Task: estimate the r2SCAN result for AgB$_{2}$O$_{4}$ [I$\bar{4}$2d, tetragonal].
Answer: average Bader volume of Ag 17.8 Å3, average Bader volume of B 1.2 Å3 and average Bader volume of O 12.0 Å3

Task: estimate the r2SCAN result for FeMnSrP2 [#119].
Answer: absorption cross section per unit volume of a small sphere in water from 400 to 700 nm 16 μm²/μm³ and absorption cross section per unit volume of a small sphere in water from 700 to 1350 nm 4.7 μm²/μm³

Task: estimate the r2SCAN result for CaScGe [P4/nmm, tetragonal].
Answer: DOS at the Fermi level 0.14 per eV per atom

Task: estimate the r2SCAN result for MnIr$_{3}$Zn$_{2}$ [Cmmm, orthorhombic].
Answer: electric field gradient (EFG) V$_{zz}$ at manganese nuclei -0.38 ×10²¹ V/m², Mn quadrupolar asymmetry parameter η$_{Q}$ 0.53, modulus of the manganese nuclear quadrupole coupling e²Qq/h 3.05 MHz and highest Mn NQR frequency 0.870 MHz

Task: estimate the r2SCAN+rVV10 result for Cs$_{2}$AgICl$_{4}$ [Imma, orthorhombic].
Answer: average Bader volume of Cs 39.5 Å3, average Bader volume of Ag 29.0 Å3, average Bader volume of I 44.3 Å3 and average Bader volume of Cl 35.0 Å3

Task: estimate the r2SCAN+rVV10 result for CuPt-ordered InAs$_{0.5}$P$_{0.5}$.
Answer: average Bader volume of In 22.4 Å3, average Bader volume of As 32.0 Å3 and average Bader volume of P 30.3 Å3

Task: estimate the r2SCAN result for YScPd4Ga2 [P-6m2].
Answer: bulk modulus 123 GPa

Q: What does r2SCAN + SOC give for NaIBr$_{3}$ [P$\bar{1}$, triclinic]?
A: The valence-band spin-splitting energy is 0.00 meV, the coefficient α of the SOC-induced valence-band spin splitting is 0.00 eV Å, the conduction-electron spin splitting is 0.00 meV and the coefficient α of the linear-in-k spin splitting in the conduction band is 0.00 eV Å.

Task: estimate the r2SCAN result for Li$_{4}$Ho$_{3}$YS$_{8}$ [R$\bar{3}$m, rhombohedral].
Answer: electric field gradient (EFG) V$_{zz}$ at yttrium nuclei 1.07 ×10²¹ V/m² and Y quadrupolar asymmetry parameter η$_{Q}$ 0.00

Task: estimate the r2SCAN result for CaSn$_{3}$O(PO$_{4}$)$_{3}$ [P2$_{1}$/m, monoclinic].
Answer: shortest P–O bond length 1.49 Å, shortest Sn–O bond length 1.98 Å and shortest Ca–O bond length 2.27 Å

Task: estimate the r2SCAN result for Ca$_{2}$MgRh$_{4}$As$_{3}$ [P$\bar{4}$m2, tetragonal].
Answer: electric field gradient (EFG) V$_{zz}$ at calcium nuclei 1.19 ×10²¹ V/m², Ca quadrupolar asymmetry parameter η$_{Q}$ 0.25, modulus of the calcium nuclear quadrupole coupling e²Qq/h 1.17 MHz, highest Ca NQR frequency 0.249 MHz, electric field gradient (EFG) V$_{zz}$ at magnesium nuclei -0.19 ×10²¹ V/m² and Mg quadrupolar asymmetry parameter η$_{Q}$ 0.00

Task: estimate the r2SCAN result for YRh$_{5}$In$_{4}$ [P4/mmm, tetragonal].
Answer: ε$_{1}$ at 633 nm 0.54 and dielectric loss factor ε″ at 633 nm wavelength 16

Q: What does r2SCAN give for Ce2PH2I [P-3m1]?
A: The net magnetic moment μ is 0.00 μ_B/atom.

Task: estimate the r2SCAN+U result for CsTl$_{2}$V$_{3}$F$_{12}$ [R$\bar{3}$m, rhombohedral].
Answer: conduction-band effective mass 9.40 m_e

Task: estimate the r2SCAN result for MgGa$_{3}$Al$_{2}$ [Cmmm, orthorhombic].
Answer: plasma frequency ω$_{p}$ 10.19 eV, r.m.s. Fermi speed 13.9 ×10⁵ m/s, ρλ 6.89 ×10⁻¹⁶ Ω m², min. plasma freq. 9.64 eV, ω$_{p}$,max 10.62 eV and product of bulk resistivity and mean free path (ρ$_{0λ}$) along the optimal axis 6.41 ×10⁻¹⁶ Ω m²

Task: estimate the r2SCAN+rVV10 result for Rb$_{3}$TlNp$_{2}$S$_{6}$ [C2/m, monoclinic].
Answer: formation energy relative to the convex hull 21 meV atom⁻¹, cohesive energy 4.34 eV/atom, ρ$_{calc}$ 5.38 g/cc and formation energy with SOC -1.557 eV/atom

Task: estimate the r2SCAN result for YAuZn$_{4}$ [Cmcm, orthorhombic].
Answer: interband ε$_{2}$ at 3 eV 9.8 and interband ε$_{2}$ at 5 eV 7.0

Task: estimate the r2SCAN result for Co$_{5}$Ni$_{4}$Pt [P1, triclinic].
Answer: cobalt 3d density of states at the Fermi energy per eV per cobalt atom 0.88, nickel 3d density of states at the Fermi energy per eV per nickel atom 0.78 and platinum 5d density of states at the Fermi energy per eV per platinum atom 0.46

Task: estimate the r2SCAN+rVV10 result for C$_{11}$H$_{16}$Cl$_{3}$N$_{5}$Pd [P$\bar{1}$, triclinic].
Answer: shortest N–H bond length 1.01 Å, shortest C–H bond length 1.08 Å, shortest C–N bond length 1.29 Å, d$_{NN}$(C–C) 1.39 Å, shortest C–Cl bond length 1.74 Å and shortest Pd–N bond length 1.96 Å

Q: What does r2SCAN give for Ba2Sr6Ag [Fm-3m]?
A: The ΔE$_{f}$ is -0.06 eV/atom.

Task: estimate the r2SCAN result for Zr5BBi3 [P63/mcm].
Answer: occupation n_4d per Zr atom 3.2, occupied Zr 4d band centre relative to E$_{F}$ -2.31 eV, occupation n_2p per B atom 2.5, occupied B 2p band centre relative to E$_{F}$ -2.56 eV, occupation n_6s per Bi atom 1.6 and occupied Bi 6s band centre relative to E$_{F}$ -12.08 eV

Q: What does r2SCAN give for Cs$_{3}$Tl(SeO$_{3}$)$_{2}$ [P$\bar{3}$m1, trigonal]?
A: The effective mass of electrons in the (001) plane is 0.67 m_e and the c-axis electron effective mass is 0.88 m_e.

Task: estimate the r2SCAN result for Mg6ScLa [#123].
Answer: mean atomic volume 24.5 A^3/atom

Q: What does r2SCAN give for Ca$_{6}$PdAg$_{5}$ [Cmmm, orthorhombic] (remark: metallic, and in good metals electrons carry most of the heat)?
A: The bulk/shear modulus ratio is 2.48, the longitudinal sound velocity is 3.61 km/s, the transverse acoustic velocity is 1.85 km/s, the mean sound speed is 2.07 km/s, the Debye temperature (Θ$_{D}$) is 212 K and the glass limit of κ$_{lat}$ is 0.48 W/m·K.